Calculated properties

With rVV10, we obtain for WMoSTe$_3$ [P3m1] (+1% axial strain in the [1-100] direction) an E$_{strain}$ of 0.957 meV per atom and a uniaxial stress (+ tensile, − compressive) of 1.249 GPa.